Calculated properties

## Co2PF (R-3m, no. 166)
PET-OMAD-S (machine-learned potential) results
shear modulus (Hill average): 35.78 GPa
Young's modulus (Hill average): 100.8 GPa
elastic constant C11: 257.9 GPa
elastic constant C12: 124.2 GPa
elastic constant C13: 126.2 GPa
elastic constant C33: 430.8 GPa